Computed values

Within rev-vdW-DF2//r2SCAN+rVV10, CoCp2 adsorbed on α-cristobalite SiO2(101) with 4.9 single silanols per nm² (coverage 0.61 per nm², intact) (remark: the same calculation in r2SCAN+rVV10 missed its lab check) is found to have an adsorption energy (negative if bound) of -0.61 eV.
Within ωB97M-V//r2SCAN+rVV10, benzotriazole adsorbed on Si(111), with one H on each top Si atom (intact molecule, surface coverage 0.87 nm^-2) (remark: not checked against measurements) is found to have an adsorption energy (negative if bound) of -0.51 eV.
Within rev-vdW-DF2//r2SCAN+rVV10, Hf(NMe2)4 adsorbed on fluorinated monoclinic HfO2(001), with 7.6 bridging F per nm² (intact molecule, surface coverage 0.95 nm^-2) (remark: not checked against measurements; one of several forms of this termination; the surface is metastable, as it has a lower form) is found to have an adsorption energy (negative if bound) of -2.82 eV.
Hf(OEt)4 adsorbed on hydroxylated α-Al2O3(0001), with 15.3 bridging OH per nm² (intact molecule, surface coverage 0.73 nm^-2) was studied in rev-vdW-DF2//r2SCAN+rVV10 (remark: not checked against measurements; counts from the monomer, though the vapour can be largely dimers), where its adsorption energy (negative if bound) equals -1.77 eV.